- Mg2Rh5NiB2 (P4/mbm), neutral Ni vacancy, 40-atom cell: DFT (LDA) (remark: doubtful) net magnetic moment of the simulation cell (spin only) 2.698 μ_B
- monoclinic TaGdO4 (P2/c), iridium replacing tantalum, 1/4 substitution: DFT (r2SCAN) net magnetic moment of the simulation cell (spin only) 30 μ_B, largest single-site spin moment (m_max) 6.762 μ_B